Simulation summary

Calculations on the (20-21) face of KPt5 (P6/mmm) with r²SCAN yield a WF of 4.33 eV.

Calculations on Ba6Mg2MnHfMo2O18 (Immm) with r2SCAN+U yield a volumetric mass density of 6.60 g/cm^3 and a decomposition energy (negative if stable) of 33 meV atom⁻¹.

Calculations on La2AlGeO6 (C2/m) with r²SCAN yield a volumetric mass density of 6.55 g/cm^3, a decomposition energy (negative if stable) of 254 meV atom⁻¹, a cohesive energy of 6.19 eV per atom and a density of states at the Fermi level of 0.04 per eV per atom.

With r²SCAN, we obtain for the (100) face of Ca7CuZn8O16 (P2_1) a surface energy of 1.31 J m-2.